Computed values

gaseous Ru(vtms)(CO)4⁺, doublet, cation of: tetracarbonyl(vinyltrimethylsilane)ruthenium by ωB97X-D3(BJ) -> shortest Ru-C distance (center to ligand) 1.939 Å, longest Ru-C distance (center to ligand) 2.463 Å, smallest C-Ru-C angle 89 degrees, largest C-Ru-C angle 174 degrees, smallest C-Ru-vtms angle 89 degrees, largest C-Ru-vtms angle 162 degrees
monoclinic zirconium(IV) oxide, carbon–tantalum defect pair (CO–TaZr), net charge -1, at the O lattice position having 4 Zr atoms 2.15 to 2.27 Å away by DFT (r2SCAN) -> Bader charge of Zr (one atom 3.0 Å from the defect's centre) 2.57 e, Bader charge of O (mean over 2 atoms 3.2 Å from the defect's centre) -1.29 e, Bader charge of O (mean over 2 atoms 3.4 Å from the defect's centre) -1.30 e, Bader charge of O (one atom 3.5 Å from the defect's centre) -1.36 e, Bader charge of O (one atom 3.7 Å from the defect's centre) -1.36 e, Bader charge of O (one atom 4.4 Å from the defect's centre) -1.31 e
bare MgO(100), Ru atom (in a molecule with no bond to the surface; bonded to 10 C) of intact adsorbed Ru(EtCp)2, coverage 0.71 per nm² by PBEsol ΔSCF on r2SCAN+rVV10 geometries (remark: its lab check passed, but had no case like this; its calibration, in a metal, may not carry over; less sure for a transition metal in a compound) -> core-level Ru 3d5/2 binding energy (from the vacuum level of the adsorbate-free surface, calibrated to one measured line) 284.76 eV
surface AlH(CH<sub>3</sub>)<sub>2</sub> splitting into AlH(CH<sub>3</sub>) and CH<sub>3</sub>, all adsorbed, on Al/Ni-terminated NiAl(110) precovered with 7.5 CH<sub>3</sub> per nm², 0.94 nm² surface supercell by rev-vdW-DF2 (remark: this method missed its lab check on clean surfaces' barriers; the layer rearranges into a lower form than its reference; the barrier may be far too high, as the path may not begin at the reactant's lowest pose; counts from the reactant's rearranged layer; the top may be too high, as its layer is in a higher form than the reactant's) -> reverse activation barrier from the separately adsorbed products 1.02 eV
amorphous In-Ga oxide (In:Ga = 1:2), O atom (bonded to 3 In and 1 Ga; 3.10 Å from the defect) at an O vacancy (charge +2; the missing O was bonded to 2 Ga; nearest metals Ga at 2.2 Å, Ga at 2.7 Å, Ga at 2.9 Å, In at 3.4 Å and In at 3.5 Å) by DFT (r2SCAN) (remark: not checked against measurements; a learned potential made the glass; without the cell's charged background, about 0.2 eV higher per unit of positive charge; with the core hole its sign may differ) -> initial-state O 1s binding-energy shift (relative to its element's mean in the defect-free film) -0.06 eV, initial-state O 1s binding-energy shift (relative to the same atom without the defect) 0.08 eV
hydroxylated wurtzite ZnO(0001), with 5.6 bridging OH per nm², Sn atom (in I3Sn; bonded to 3 I, and to 2 O of the surface) of the adsorbed product of the step O-H* + SnI4 → O-SnI3* + HI, coverage 0.92 per nm² by r2SCAN ΔSCF on r2SCAN+rVV10 geometries (remark: not checked against measurements; the slab has an unscreened polarization field; the product may have lower forms) -> initial-state part of the Sn 3d5/2 shift (relative to Sn bonded to 4 I in gaseous SnI4) -2.52 eV
wurtzite GaN (P63mc), Li on Ga's site next to Sn on Ga's site, charge -1 by DFT (r2SCAN) -> Bader charge of Ga (one atom 3.9 Å from the defect's centre) 1.60 e, Bader charge of Ga (mean over 2 atoms 4.1 Å from the defect's centre) 1.61 e, Bader charge of Ga (mean over 2 atoms 4.5 Å from the defect's centre) 1.61 e
transition state of the gas-phase protolysis Rh(EtCp)(CO)2 + HBr → RhBr(CO)2 + EtCpH, singlet path; EtCpH: 1-ethylcyclopentadiene by ωB97X-D3(BJ) -> Rh-C distance (breaking bond) 2.23 Å, Rh-C Mayer bond order (breaking bond) 1.62, H-Br distance (breaking bond) 1.85 Å, H-Br Mayer bond order (breaking bond) 0.44, Rh-Br distance (forming bond) 3.44 Å, Rh-Br Mayer bond order (forming bond) 0.14
bare Ag(111), surface Ag atom (bonded to 9 Ag, and to Zn of the adsorbate; level with the adsorbate-free surface's top heavy atom; one of 3 alike) beside the adsorbed product of the step ZnEt2 → ZnEt* + Et*, coverage 0.87 per nm² by r2SCAN ΔSCF on r2SCAN+rVV10 geometries (remark: its lab check passed, but had no case like this; the product may have lower forms) -> core-level Ag 3d5/2 binding energy (from the Fermi level, calibrated to one measured line) 368.29 eV, core-level Ag 3d5/2 binding-energy shift (relative to the substrate's own line) -0.02 eV, initial-state part of the Ag 3d5/2 shift (relative to the substrate's own line) -0.02 eV, final-state (screening) part of the Ag 3d5/2 shift (relative to the substrate's own line) 0.00 eV
solid Al2Ni(acac)4(OiPr)4, molecular crystal, space group Ccce, 2 formula units per primitive cell by r2SCAN+rVV10//rev-vdW-DF2 (remark: the same calculation in rev-vdW-DF2 missed its lab check on differences between like compounds; melting and decomposition are ignored; a very soft mode may overstate the entropy and pressure) -> log10 of the vapor pressure in Pa (25 °C) -11.7, log10 of the vapor pressure in Pa (200 °C) 0.6, log10 of the vapor pressure in Pa (250 °C) 2.5, log10 of the vapor pressure in Pa (300 °C) 4.2, sublimation temperature at a vapor pressure of 1 Torr 512 K
the aqueous cleavage of the Si-O bond of Si(OSiH3)F2-OSiH3 (a cluster model of SiO2) by OH⁻, 2 further explicit waters, etchant at 1 mol/L, associative path by LC-ωPBE-D3(BJ)/SMD//B3LYP-D4 (remark: this method missed its lab check; the change with temperature is unreliable) -> log10 of the Eyring rate per bond in s⁻¹ (80 °C, 1 mol/L of etchant) 3.5
interstitial-type H defect near the boundary of non-crystalline La<sub>2</sub>O<sub>3</sub> on non-crystalline SiO<sub>2</sub>, d = 5.5 Å from interface 1 into a-La<sub>2</sub>O<sub>3</sub>, first shell: 1 La / 1 O (charge +2), 4 La (charge -1) by TASK (remark: one site in one model; includes a wider rearrangement of the stack; not converged with the cell's size; its depth differs with its charge; the same calculation in HSE06 missed its lab check) -> transition level above valence band of amorphous La2O3 (+1/-1) 2.59 eV
c-elemental silicon, zinc–sodium defect pair (Zn<sub>Si</sub>–Na<sub>i</sub>), net magnetization 1 μB (q = 0), 0 μB (q = -1) by DD-r2SCAN (remark: from an extrapolated curve; such barriers missed their lab check, and real ones can be far lower) -> classical capture barrier from the configuration-coordinate curves (electron capture at charge 0) 0.41 eV
initially bare Cu(110), then modified (added N: 16.7 per nm²), recoil ejection of N from the surface, kick along the outward normal to the N atom, which has 4 N-Cu bonds to the surface and lies 0.05 Å below the highest atom, 0.72 nm² cell at 0 K, one trajectory after a recoil of 6.146 eV by r2SCAN molecular dynamics -> rise of the N (at 102.19 fs) 3.54 Å
the gas-phase ligand exchange In(C2H5)F2 + Zn(C2H5)2 → In(C2H5)2F + Zn(C2H5)F by PW6B95-D3(BJ)//ωB97X-D3(BJ) (remark: not checked against measurements) -> reaction enthalpy at 298 K -34.7 kJ/mol
IGZO (R3m, no. 160), beryllium substitutional on gallium (BeGa), modeled as ordered, q = -1 defects at 1E20/cm³, no phonon scattering by electrons or holes by HSE06 (partly with r2SCAN force constants) + T-matrix and Boltzmann transport (remark: the same calculation in r2SCAN missed its lab check on dopants that give free carriers; the defect's scattering is probably a little low; the real, disordered material conducts heat much less well) -> mean phonon-defect scattering rate from the force-constant change alone (0.5 THz) 0.018 ns⁻¹, mean phonon-defect scattering rate from the force-constant change alone (1.5 THz) 1.5 ns⁻¹
the gas-phase protolysis IrCl(CO)3 + H2O2 → Ir(OOH)(CO)3 + HCl by r2SCAN-D4//ωB97X-D3(BJ) (remark: the same calculation in ωB97M-V missed its lab check on transition metals' reaction enthalpies) -> reaction enthalpy at 298 K 56.8 kJ/mol
TiN/AlN/TiN stack in short circuit ((0001)-oriented wurtzite film, Ti-terminated (111) electrodes), 8 cation planes thick, rock-salt TiN strained to fit the film, abrupt single-domain model, with 1/3 N added for each outermost cation at its top interface, polarized toward the top interface by r2SCAN+rVV10 (remark: not checked against measurements; sensitive to spin in the reference capacitor) -> shift of the top interface's electron barrier from the stoichiometric interface's 0.52 eV
Ni<sub>2</sub>Al<sub>3</sub> (P-3m1, no. 164), vacancy-assisted palladium migration, occupying the Al lattice site, associated with a missing Al atom by optB86b-vdW on r2SCAN geometries (remark: not checked against measurements; activation energies built on it missed their lab check) -> migration barrier (within the (001) plane) 1.30 eV, upper bound on the migration barrier (in all three dimensions) 1.89 eV, top of the highest hop in which the guest moves (above the lowest guest-vacancy pair) 1.30 eV
w-aluminium nitride, iron substitutional on aluminum (FeAl), charge -1, spin 2, about Cs symmetry, nucleus: Al with 4 N at 1.84 to 1.91 Å, 3.1 Å from the atom with the most spin, mean of 2 alike by r2SCAN on HSE06 geometries (remark: the isotropic part lacks core polarization) -> isotropic ²⁷Al hyperfine coupling a 3.55 MHz, axial ²⁷Al hyperfine coupling b (A∥ = a + 2b) 0.63 MHz
clean (100) surface of germanium with p(2×2) ordering of buckled dimers, Hf atom (in C6H18HfN3; bonded to 2 N and 2 H, and to 2 Ge of the surface) of the adsorbed product of the step Hf(NMe2)3* → Hf(NMe2)2* + NMe2* (earlier: Hf(NMe2)4 dissociates at its bond to NMe2), surface concentration Γ = 0.78 nm⁻² by HSE06 ΔSCF on r2SCAN+rVV10 geometries (remark: its lab check passed, but had no case like this; its calibration, in a metal, may not carry over; the product may have lower forms; less sure, as electrons probably drifted into a level that the hole pulls down; less sure for a transition metal in a compound) -> core-level Hf 4f7/2 binding energy (from the vacuum level of the adsorbate-free surface, calibrated to one measured line) 20.85 eV
orthorhombic YF3 (Pnma), interstitial P by G0W0@r2SCAN + r2SCAN relaxation energies (remark: a lower state may be missing; a charge may not be stable; an unsure finite-size correction; the carriers may be the host's own; the host's gap may be too narrow; not converged with the cell's size; not checked against measurements) -> transition level above valence band (-4/-5) 11.39 eV
(101)-oriented alpha-cristobalite SiO<sub>2</sub> with 4.9 Q3 Si-OH surface sites per nm², band of the C-C stretch of CH3 bonded to C (mixed with the rock of CH3 bonded to C; one mode per cell) at the reacting site before the step O-Ru(EtCp)* + N2H4 → O-Ru(NHNH2)* + EtCpH (earlier: Ru(EtCp)(dmpd) binds at O-H and loses dmpd as Hdmpd; dmpd = 2,4-dimethylpentadienyl), 1.6 nm² supercell by r2SCAN+rVV10 (remark: not checked against measurements) -> infrared intensity (per cell, field normal to the surface) 0.6 km/mol
amorphous indium gallium zinc oxide with an atomic ratio of In:Ga:Zn = 1:1:4, O atom (bonded to 3 Zn; 3.92 Å from the defect) at interstitial H (charge -1; as a hydroxyl; nearest metals Zn at 2.4 Å, Ga at 2.6 Å, Zn at 2.6 Å, Ga at 2.7 Å and Zn at 2.8 Å) by HSE06 on r2SCAN geometries (remark: such values missed their lab check; a learned potential made the glass; the structure isn't a minimum in HSE06; it may ionize in a larger cell; metals trap two of the electrons, and in HSE06 such forms are almost never as stable as charge +1; includes a lasting rearrangement of the glass) -> quadrupole coupling C_Q of ¹⁷O 4.68 MHz